{"compound": "Cu2ZnSnTe2Se2", "space_group": "C2", "method": "r²SCAN+rVV10", "formation energy from the elements [eV atom⁻¹]": -0.3}
{"compound": "CuNi2SeO6", "space_group": "P1", "method": "r²SCAN+U", "incompressibility [GPa]": 178}
{"compound": "AgInGeSe4", "space_group": "I-4", "system": "temperature: 300, mass of: Ag, mass: 300.0", "method": "Boltzmann equation in r²SCAN, with Ag's mass set to 300", "off-diagonal share of the phonon thermal conductivity at 300 K from r2SCAN Boltzmann transport with one atomic species assigned a different mass [%]": 4.50, "four-phonon contribution to the total scattering rate of heat-carrying phonons at 300 K with one element's mass modified (BTE, r2SCAN) [%]": 16.4, "mean free path above which phonons carry half of the heat at 300 K (Boltzmann transport equation, r²SCAN, altered mass for one element) [nm]": 72.0, "κL along a at 300 K (BTE, r2SCAN, one element's mass modified) [W/mK]": 1.27, "b-axis lattice thermal conductivity at 300 K (BTE, r2SCAN) with the atomic mass of one element changed [W/mK]": 1.27, "c-axis lattice thermal conductivity at 300 K from the Boltzmann transport equation in r2SCAN with the atomic mass of one element altered [W/mK]": 1.21}
{"compound": "Sr2CaSn2N2", "space_group": "P21/m", "system": "(2 0 -1) surface", "method": "r2SCAN", "work function Φ [eV]": 2.9}
{"compound": "Zn2Ge3O8", "space_group": "P63mc", "system": "(11-22) surface", "method": "r²SCAN+U", "E_surf [J/m2]": 1.3}
{"compound": "Zr3AlN", "space_group": "Cmcm", "system": "(0 0 1) surface", "method": "r2SCAN", "E_surf [J/m2]": 2.0}
{"compound": "Mg5Pd6Ag4Si16", "space_group": "F-43m", "method": "r²SCAN, at 300 K with vibrations", "V(300 K) from r2SCAN with phonon contributions [Å^3/atom]": 16.75}
{"compound": "BiSbS3", "space_group": "Pnma", "method": "HSE06", "theoretical smallest direct gap [eV]": 1.78}
{"compound": "Al2SiS", "space_group": "I-42d", "system": "(1 0 1) surface", "method": "r2SCAN", "E_surf [J/m2]": 0.9}
{"compound": "Zr2ZnIn3", "space_group": "Cmmm", "method": "isotropic Eliashberg theory in PBEsol", "superconducting critical temperature Tc from the isotropic Eliashberg equations [K]": 0.0}
{"compound": "Fe8O9", "space_group": "P-1", "method": "Boltzmann equation in r²SCAN+U", "remark": "without scattering by spins", "ratio of maximum to minimum directional lattice thermal conductivity at 300 K from the Boltzmann transport equation with r2SCAN+U": 1.17, "lattice thermal conductivity along the least conductive direction at 300 K (BTE, r2SCAN+U) [W/mK]": 3.77, "isotropically averaged lattice contribution to the thermal conductivity at 300 K (DFT+U, r2SCAN functional) [W/mK]": 4.10}
{"compound": "CdAlSbS", "space_group": "R3m", "method": "HSE06+D3", "theoretical E_gap [eV]": 1.1}
{"compound": "ScInS3", "space_group": "Cmc21", "method": "derived from perturbation theory for the dielectric response (r²SCAN)", "maximum principal refractive index n_max": 2.64, "average In BEC [e]": 2.80}
{"compound": "CaMg2N2", "space_group": "P-3m1", "method": "HSE06, on the structure from r²SCAN", "HSE06 electronic dielectric constant": 4.94}
{"compound": "ordered Mg0.25Zn0.75O", "space_group": "Cm", "method": "phonons at Γ and the response to a field (r²SCAN+rVV10)", "low-frequency dielectric constant used as input to AMSET": 7.9, "effective phonon energy for polar optical scattering [meV]": 73}
{"compound": "PrGeO", "space_group": "R-3m", "method": "r2SCAN", "formation energy from the elements [eV atom⁻¹]": -2.3}